Computed values

a regular O atom near the interface of SiO2 on 4H-SiC(1-100) (1.2 Å into the amorphous SiO2 from interface 2, total charge +1, reaction: H in a bond of the channel → H on the interface's O) was studied in HISS (remark: one path at one site in one model; not checked against measurements), where its forward reaction barrier equals 1.56 eV, its Ea,rev equals 2.35 eV and its energy change of the reaction (products minus reactants) equals -0.79 eV.

an N atom with a dangling bond and two back bonds to Si near the boundary between nitridated SiO2 and the (110) Si substrate (0.3 Å into the amorphous SiO2 from interface 2, total charge 0, reaction: N-H → bare N + H on a nearby anion) was studied in HSE06 hybrid DFT (remark: one path at one site in one model; not checked against measurements), where its forward reaction barrier equals 2.33 eV.

Within r2SCAN+rVV10, a Ge dangling bond (backed by two Si and one Ge) near the interface of SiO2 on relaxed Si0.5Ge0.5(001) (0.5 Å into the Si0.5Ge0.5 from interface 2, total charge 0, reaction: Ge-H + HF → Ge-F + H2) (remark: one path at one site in one model; not checked against measurements) is found to have a forward reaction barrier of 1.45 eV.

Within r2SCAN meta-GGA, the O_3≡Ge• center near the Ge(001)/nitrided GeO2 interface (5.1 Å into the amorphous GeO2 from interface 1, total charge 0, reaction: Ge• + HF → Ge-F + H) (remark: one path at one site in one model; the released atom ends up bonded, not free; not checked against measurements) is found to have a forward reaction barrier of 1.62 eV, an Ea,rev of 1.70 eV and an energy change of the reaction (products minus reactants) of -0.08 eV.

a silicon dangling bond back-bonded to three silicon atoms near the interface of HfO2 with Si(001) (0.6 Å into the Si from interface 1, the upper (001) face of Si against HfO2, total charge -1, reaction: Si-H → H in one of that atom's back bonds) was studied in r2SCAN meta-GGA (remark: one path at one site in one model; a carrier stays in the bands, so the reacting atoms have another charge; the same calculation in HSE06 missed its lab check), where its forward reaction barrier equals 1.42 eV, its Ea,rev equals 0.10 eV and its energy change of the reaction (products minus reactants) equals 1.33 eV.

an intact Ga-O bond near the interface of amorphous SiO2 on (-201) β-Ga2O3 (0.0 Å into the β-Ga2O3 from interface 1, total charge 0, reaction: Ga-O + NH3 → Ga-NH2 + H-O) was studied in RPBE (remark: one path at one site in one model; not checked against measurements), where its forward reaction barrier equals 0.67 eV, its Ea,rev equals 0.65 eV and its energy change of the reaction (products minus reactants) equals 0.02 eV.